| Formula | Space group | Case | Method | Remark | Result |
|---|---|---|---|---|---|
| InGaNSb | R3m | - | rVV10 | - | mean density of states in a window of roughly ±0.4 eV centred on EF 0.248 states/eV per atom |
| SiP | - | Se atom occupying a P lattice site (site 3 of 3) in a sheet, 1 out of 18 | DFT (LDA) | doubtful | work function 4.25 eV |